Computed values

hexagonal HfGe (P6$_{3}$/mmc)
functional: r²SCAN
formation energy from the elements: -0.59 eV per atom

monoclinic La$_{4}$TaAs$_{2}$Te (P2/m)
functional: PBEsol
formation energy from the elements: -0.68 eV per atom

NpFe2 (Fd-3m)
functional: r²SCAN
remark: doubtful: the run may have ended in a false, metastable or unconverged electronic or spin state
formation energy from the elements: 0.27 eV per atom

rhombohedral ordered Mg$_{0.4}$Cd$_{0.6}$Se$_{0.6}$Te$_{0.4}$ (R3m)
functional: mBEEF
remark: doubtful: it includes the strain energy of another functional's geometry
formation energy from the elements: -0.87 eV per atom

rhombohedral CdSc$_{4}$Sb$_{4}$Se (R3m)
functional: LDA
remark: doubtful: it includes the strain energy of another functional's geometry
formation energy from the elements: -0.43 eV per atom

trigonal PdCo$_{2}$PtSn$_{2}$ (P3m1)
functional: r2SCAN+rVV10
formation energy from the elements: -0.09 eV per atom

Ru2AgCu3 (Amm2)
functional: LDA
remark: doubtful: it includes the strain energy of another functional's geometry
formation energy from the elements: 0.48 eV per atom

rhombohedral Zr$_{5}$Ga$_{2}$C$_{3}$ (R-3m)
functional: TM
formation energy from the elements: -0.88 eV per atom

monoclinic LiH$_{3}$NI (P2$_{1}$)
functional: r2SCAN+D3(BJ)
formation energy from the elements: -0.84 eV per atom

Mn7Ge (Fm-3m)
functional: HSE06
remark: doubtful: it includes the strain energy of another functional's geometry
formation energy from the elements: 0.21 eV per atom

Ta6VRu (I4/mmm)
functional: PET-MAD-S 1.6 (machine-learned potential)
formation energy from the elements: -0.16 eV per atom

monoclinic Lu$_{4}$Te$_{3}$S$_{4}$ (C2/m)
functional: OFR2
remark: doubtful: it includes the strain energy of another functional's geometry
formation energy from the elements: -1.76 eV per atom

triclinic ZnAs$_{2}$F$_{12}$ (P-1)
functional: r2SCAN+D3(BJ)
formation energy from the elements: -2.34 eV per atom

PbGe6Se3Te4 (R3m)
functional: TM
remark: doubtful: it includes the strain energy of another functional's geometry
formation energy from the elements: -0.15 eV per atom

tetragonal ordered SrMg$_{0.25}$Zn$_{0.75}$ (I4$_{1}$/amd)
functional: PET-OMAD-S (machine-learned potential)
formation energy from the elements: -0.12 eV per atom

orthorhombic YZn$_{2}$In (Cmcm)
functional: r²SCAN
formation energy from the elements: -0.46 eV per atom